Crystal	Space group	Theory	Formation energy per atom [eV per atom]
tetragonal ordered MgSe0.5S0.5	P4/mmm	r²SCAN	-1.56
hexagonal CoNiGe	P63/mmc	r²SCAN	-0.07
SrCu3O4	Cmmm	r2SCAN+U	-1.38
orthorhombic GaVI2Br	Pnma	r2SCAN+rVV10	-0.73
LaCuOTe	P4/nmm	r²SCAN	-2.08
monoclinic Mg9In2N8	C2	r²SCAN	-0.66
tetragonal Ti6C5O	P4/mmm	r²SCAN	-1.30
orthorhombic Li2AgAuO2	Fmmm	HSEsol	-1.03